Computed values

Si(111) covered by 1 ML F (one per top Si atom), etch step (*Si)3SiF + Cl(g) → (*Si)2SiClF + *Si• (Cl• breaking the Si-Si back bond), 1.15 nm² surface cell; r2SCAN+rVV10 (remark: without the halogen atom's spin-orbit coupling); zero-point correction to the reaction energy (from the separated reactants to the product): 0.02 eV